First-principles data

crystal & case & theory & remark & result \\
\hline
bare, distorted (100) surface of cubic TaN & O atom (bonded to N, and to Ta of the surface) of intact adsorbed NO, surface coverage 0.65 nm⁻² & r2SCAN+rVV10 & the thin slab distorts; the surface is metastable, as it has a lower form; a bond of the surface opens & bond length O-N 1.36 Å; bond length O-Ta (to the surface) 1.99 Å; height above the adsorbate-free surface's top heavy atom 1.7 Å \\
(2×2) phase of fcc-site O on Ir(111) at 1/4 ML coverage & O atom (in C3CoNO4; bonded to N) of reacted Co(CO)3(NO) (split into C2CoNO3 (on Ir) and CO (on Ir and O)), surface coverage 0.98 nm⁻² & r2SCAN+rVV10 & other products may be lower & bond length O-N 1.19 Å; height above the adsorbate-free surface's top heavy atom 1.4 Å \\